DFT results

- monoclinic Be4Al5Mo3O16 in Pm, No. 6: DFT (r2SCAN) density 4.64 g/cm³, energy above competing phases 83 meV/atom, cohesive energy 6.18 eV/atom